The band of the scissor of AsH2 bonded to Si (one mode per cell) at the reacting site after the step AsH3(g) → AsH2* + H* (at the two atoms of one dimer (bare Si and bare Sn)) on bare Si(001) slab with the (2×1) reconstruction (2.4 nm² cell) was studied in PBEsol (remark: not checked against measurements; the product may have lower forms), where its infrared intensity (per cell, field normal to the surface) equals 0.1 km/mol.
The band of the antisymmetric deformation of CH3 bonded to O (2 modes per cell) at the reacting site before the step OMe* → H2C=O* + H* (earlier: OMe is adsorbed alone) on pristine Mo(110) slab (1.1 nm² cell) was studied in r2SCAN+rVV10 (remark: not checked against measurements), where its infrared intensity (per cell, field normal to the surface) equals 0.1 km/mol.
The band of the C-H stretch of CH bonded to two C and Hf (mixed with the O-H stretch of hydrogen-bonded OH bonded to Si; 11 modes per cell) at the reacting site after the step O-Hf(C5H5)2Cl* + H2O → O-Hf(C5H5)2(OH)* + HCl (earlier: HfCp2Cl2 binds at O-H and loses Cl as HCl) on alpha-cristobalite SiO2 (101) surface carrying 4.9 × 10¹⁴ single silanols/cm² (1.6 nm² cell) was studied in PBEsol (remark: not checked against measurements; another conformer than in r2SCAN+rVV10; the product may have lower forms; rough, from few k-points), where its infrared intensity (per cell, summed over both in-plane directions) equals 2100 km/mol.
Within rev-vdW-DF2, the band of the antisymmetric C-H stretch of CH2 bonded to C and Si (mixed with the antisymmetric C-H stretch of CH2 bonded to two C; one mode per cell) at the reacting site after the step O-H* + Si(nPr)Cl3 → O-Si(nPr)Cl2* + HCl on hydroxylated m-HfO2(-111) (2.3 terminal OH and 2.3 μ-OH per nm²) (1.3 nm² cell) (remark: not checked against measurements; the product may have lower forms) is found to have an infrared intensity (per cell, field normal to the surface) of 0.4 km/mol.
Within rev-vdW-DF2, the band of the up-and-down vibration of H bonded to three Ru (one mode per cell) at the reacting site before the step C5H5* + H* → CpH (earlier: CpH dissociates at a bond to H) on pristine Ru(0001) slab (1.0 nm² cell) (remark: not checked against measurements) is found to have an infrared intensity (per cell, field normal to the surface) of 0.0 km/mol.
The band of the rock of CH3 bonded to Si (mixed with the antisymmetric Si-C stretch of CH3 bonded to Si; the 3rd highest in wavenumber of 3 such; 2 modes per cell) at the reacting site after the step S-H* + SiMe3(NMe2) → S-SiMe3* + HNMe2 on zinc-blende ZnS(110) slab bearing two intact H2S, one SH and one H for every three surface Zn atoms (1.2 nm² cell) was studied in rev-vdW-DF2 (remark: not checked against measurements; the product may have lower forms), where its infrared intensity (per cell, field normal to the surface) equals 0.2 km/mol.